DFT results

r2SCAN+rVV10 run on La₀.₇₅Y₀.₂₅AgSb₂ in P4/nmm, #129, random solid solution finished: energy of formation = -0.82 eV/atom
r2SCAN run on Cu₂Zn₀.₅Mg₀.₅SiSe₄ in Pmn2₁, #31, random solid solution finished: energy of formation = -0.56 eV/atom
r2SCAN run on FeSnZr in I4/mcm, #140, random solid solution (remark: The cell didn't keep the structure that is given, since it was strained by 4%, so its values are those of a distorted form) finished: energy of formation = -0.13 eV/atom
r2SCAN run on Co1.5Cu0.5MnSn in Fm-3m, random alloy finished: energy of formation = -0.10 eV/atom
r2SCAN run on Pd3S in Cmcm finished: energy of formation = -0.27 eV/atom
r2SCAN run on La4As2O3S6 in Iba2 finished: energy of formation = -2.25 eV/atom
r2SCAN+U+rVV10 run on FeH₁₀C₈O₁₂ in P1̄, #2 finished: energy of formation = -0.86 eV/atom
r2SCAN run on Ba₂HfO₄ in I4/mmm, #139 finished: energy of formation = -3.42 eV/atom
r2SCAN run on ZnTa₂N₄ in Fd3̄m, #227 finished: energy of formation = -0.99 eV/atom
r2SCAN+rVV10 run on AgAlTe₁.₂₅S₀.₇₅ in I4̄2d, #122, random solid solution finished: energy of formation = -0.55 eV/atom
r2SCAN+U run on Ni0.083Mg0.917Ta2O6 in P42/mnm, random alloy finished: energy of formation = -3.20 eV/atom
r2SCAN+U run on GdV₀.₈₇₅Ga₀.₁₂₅O₃ in Pnma, #62, random solid solution finished: energy of formation = -3.21 eV/atom
r2SCAN+rVV10 run on GeSe₁.₈₇₅O₀.₁₂₅ in I4̄2d, #122, random solid solution (remark: The cell didn't keep the structure that is given, since its atoms moved up to 0.9 Å from their sites, so its values are those of a distorted form) finished: energy of formation = -0.37 eV/atom
r2SCAN run on CaLu₀.₇₅Al₁.₂₅O₄ in Pnma, #62, random solid solution finished: energy of formation = -3.35 eV/atom
r2SCAN+rVV10 run on Pb0.75Cr0.25S in Fm-3m, random alloy finished: energy of formation = -0.64 eV/atom
r2SCAN run on Ir₀.₄₇₆Rh₁.₅₂₄P in Fm3̄m, #225, random solid solution finished: energy of formation = -0.76 eV/atom
r2SCAN run on Co0.25Ga0.75Pt3 in Pm-3m, random alloy finished: energy of formation = -0.36 eV/atom
r2SCAN run on Nb1.5Bi0.5O5 in C2/c, random alloy finished: energy of formation = -2.35 eV/atom
r2SCAN run on pyrochlore La2Hf2O7 in Fd-3m finished: energy of formation = -3.85 eV/atom
r2SCAN run on ZrV0.5Mn0.5P in Pnma, random alloy finished: energy of formation = -1.13 eV/atom
r2SCAN+U+rVV10 run on AgCrF6 in P-1 finished: energy of formation = -2.15 eV/atom
r2SCAN+rVV10 run on ZrTe in P4/nmm, #129 finished: energy of formation = -1.02 eV/atom
r2SCAN+rVV10 run on LiRuCl₂F₄ in P4̄2₁m, #113 finished: energy of formation = -1.94 eV/atom
r2SCAN run on V₀.₇₅Mo₂.₂₅Si in Pm3̄n, #223, random solid solution finished: energy of formation = -0.42 eV/atom